Computed values

We ran HSE06 + spin-orbit coupling on electron carriers in BrF$_{6}$K [R$\bar{3}$m] and found that its Seebeck coefficient at 300 K (doping 1e+18 per cm³) is -752 μV/K, its Seebeck coefficient at 300 K (doping 1e+19 per cm³) is -553 μV/K, its Seebeck coefficient at 300 K (doping 1e+20 per cm³) is -357 μV/K and its Seebeck coefficient at 300 K (doping 1e+21 per cm³) is -172 μV/K.
We ran HSE06 + spin-orbit coupling on holes in the valence band of BiCdClO$_{2}$ [P2$_{1}$/m] and found that its Seebeck coefficient at 300 K (doping 1e+18 per cm³) is 637 μV/K, its Seebeck coefficient at 300 K (doping 1e+19 per cm³) is 440 μV/K, its Seebeck coefficient at 300 K (doping 1e+20 per cm³) is 247 μV/K and its Seebeck coefficient at 300 K (doping 1e+21 per cm³) is 88 μV/K.
We ran r2SCAN + spin-orbit coupling on holes in CuCd2InS4 [I-42m] (remark: The undoped crystal's own electrons and holes change the coefficient by 10 μV/K or more up to 10¹⁸ per cm³ at 600 K and up to 10¹⁹ at 900 K, and the second set's often at heavier doping and lower temperature too. Those values, of which some even have their sign reversed, hang on the gap, and on giving electrons and holes the same relaxation time. r2SCAN usually makes a gap too narrow. HSE06 gives these bands a gap of 1.47 eV) and found that its Seebeck coefficient at 300 K (doping 1e+18 per cm³) is 595 μV/K, its Seebeck coefficient at 300 K (doping 1e+19 per cm³) is 401 μV/K, its Seebeck coefficient at 300 K (doping 1e+20 per cm³) is 229 μV/K and its Seebeck coefficient at 300 K (doping 1e+21 per cm³) is 96 μV/K.
When electron carriers in BeHg$_{3}$Te$_{4}$ [P$\bar{4}$3m] is calculated with r2SCAN + spin-orbit coupling (remark: The undoped crystal's own electrons and holes change the coefficient by 10 μV/K or more up to 10¹⁸ per cm³ at 600 K and up to 10¹⁸ at 900 K, and the second set's often at heavier doping and lower temperature too. Those values hang on the gap, and on giving electrons and holes the same relaxation time. r2SCAN usually makes a gap too narrow. HSE06 gives these bands a gap of 0.63 eV), the Seebeck coefficient at 300 K (doping 1e+18 per cm³) is -120 μV/K and the Seebeck coefficient at 300 K (doping 1e+19 per cm³) is -43 μV/K.